First-principles data

| compound | symmetry | functional | bulk modulus [GPa] |
|---|---|---|---|
| cubic LaPt3 | Pm-3m | DFT-r2SCAN | 156 |
| triclinic MnFe2Sb2(PO4)5(SO4) | P1 | r2SCAN+U | 64 |
| Mg3Mn2Ti5N10 | P21/m | DFT-r2SCAN | 224 |
| chalcopyrite InGaSb2 | - | DFT-r2SCAN | 48 |